{"compound": "tetragonal N3Na", "space_group": "No. 140", "method": "PET-MAD-S 1.6 (machine-learned potential)", "C44 [GPa]": 8.77, "isotropic Poisson ratio (VRH)": 0.282, "aggregate compressional wave velocity VP [km/s]": 4.965, "aggregate shear-wave velocity VS [km/s]": 2.736, "θD^el [K]": 391.0}
{"compound": "trigonal AuInPd2Sn", "space_group": "No. 156", "method": "MACE-MPA-0 (machine-learned potential)", "C44 [GPa]": 18.64, "isotropic Poisson ratio (VRH)": 0.376, "aggregate compressional wave velocity VP [km/s]": 3.323, "aggregate shear-wave velocity VS [km/s]": 1.482, "θD^el [K]": 183.3}
{"compound": "trigonal GaPSr", "space_group": "No. 156", "method": "PET-OMAD-S (machine-learned potential)", "C44 [GPa]": 40.13, "isotropic Poisson ratio (VRH)": 0.260, "aggregate compressional wave velocity VP [km/s]": 4.280, "aggregate shear-wave velocity VS [km/s]": 2.437, "θD^el [K]": 281.4}
{"compound": "Sr3S2Te", "space_group": "P-3m1", "method": "PET-OMAD-S+D3(BJ) (machine-learned potential)", "C44 [GPa]": 43.53, "isotropic Poisson ratio (VRH)": 0.243, "aggregate compressional wave velocity VP [km/s]": 4.521, "aggregate shear-wave velocity VS [km/s]": 2.635, "θD^el [K]": 285.7}
{"compound": "tetragonal Al3NP2", "space_group": "No. 115", "method": "PET-MAD-S 1.6 (machine-learned potential)", "C44 [GPa]": 82.67, "isotropic Poisson ratio (VRH)": 0.255, "Vickers hardness HV from an empirical formula [GPa]": 10.06, "aggregate compressional wave velocity VP [km/s]": 8.755, "aggregate shear-wave velocity VS [km/s]": 5.021, "θD^el [K]": 653.2}
{"compound": "tetragonal Ag2GaSc", "space_group": "No. 123", "method": "PET-OMAD-S (machine-learned potential)", "C44 [GPa]": 14.51, "isotropic Poisson ratio (VRH)": 0.420}
{"compound": "tetragonal CsLi2RbS2", "space_group": "No. 99", "method": "PET-OMat-S (machine-learned potential)", "C44 [GPa]": 12.84, "isotropic Poisson ratio (VRH)": 0.208, "aggregate compressional wave velocity VP [km/s]": 3.334, "aggregate shear-wave velocity VS [km/s]": 2.024, "θD^el [K]": 225.7}
{"compound": "rhombohedral Se2Te3Zn5", "space_group": "No. 160", "method": "Stillinger-Weber (force field)", "C44 [GPa]": 22.98, "isotropic Poisson ratio (VRH)": 0.323, "aggregate compressional wave velocity VP [km/s]": 4.406, "aggregate shear-wave velocity VS [km/s]": 2.254, "θD^el [K]": 253.5}